Simulation summary

| formula | space group | system | method | remark | result |
|---|---|---|---|---|---|
| BiBr3 | P21/c, #14 | uniaxial strain ∥ [010]: -1% | rev-vdW-DF2 | - | strain energy per atom 0.228 meV per atom; uniaxial stress (tension positive) -0.173 GPa |
| Al4NiPtAgRh | Pmmm, #47 | - | PET-OMat-S (machine-learned potential) | - | bulk modulus 151 GPa |
| VNbS2Se2 | P-3m1, #164 | - | LDA | doubtful | modulus of rigidity (Hill average) 42.35 GPa; Young's modulus E in the Hill approximation 101.6 GPa; elastic modulus C11 183.7 GPa; elastic modulus C12 37.36 GPa; elastic modulus C13 18.84 GPa; elastic modulus C33 62.27 GPa |
| ScRbTe2 | P63/mmc, #194 | - | rev-vdW-DF2 | - | directionally averaged hole effective mass (harmonic mean) 0.332 m₀ |
| LiCoN | Pmn21 | - | mBEEF | - | average DOS within approximately ±0.2 eV of the Fermi level 0.456 states/eV per atom |
| MoMn2S2Se4 | P3m1, #156 | - | r²SCAN | doubtful: it includes the strain energy of another functional's geometry | formation energy per atom -0.63 eV per atom |
| Ga | R-3m, #166 | (0001) plane strained biaxially by -0.75% | BEEF-vdW | - | average DOS within approximately ±0.4 eV of the Fermi level 0.339 states/eV per atom; direction-averaged in-plane stress σ_ip (positive for tension) -0.621 GPa |
| LiLaPd | P-62m | - | optPBE-vdW | - | average DOS within approximately ±0.2 eV of the Fermi level 0.603 states/eV per atom |
| Ta2Bi4O11 | P-1, #2 | - | HSE | - | calculated direct gap E_g,dir 4.026 eV |
| Al3In4P3As4 | R3m, #160 | pressurized to 4.5 GPa | HSE | - | calculated direct gap E_g,dir 1.836 eV |
| Rh2V5Ta | P-4m2, #115 | (001) plane strained biaxially by +2% | SCAN | - | calculated VBM–CBM gap 0.00 eV |
| CdAl2HfO6 | P-6m2 | - | SevenNet-0 (machine-learned potential) | - | lowest optical-branch frequency at the BZ center (negative for an imaginary mode) -271.6 1/cm |
| SnFeMg | P4/nmm, #129 | ↑↑ spin arrangement | BLYP | - | net spin moment 0.79 μB per atom |
| W2O5 | C2/c, #15 | (001) plane strained biaxially by -1% | r²SCAN | - | cell parameter a 12.61 Å; lattice parameter b 4.793 Å; length of lattice vector c 5.482 Å; mass density 9.167 g/cm³; average nearest-neighbor distance 1.884 Å; smallest first-neighbour distance of tungsten 1.849 Å |
| CaTaO2 | C2/m | - | HSE12 | - | calculated VBM–CBM gap 0.00 eV |
| ZnCl2 | Pnnm, #58 | - | PBE0 | - | calculated VBM–CBM gap 5.42 eV |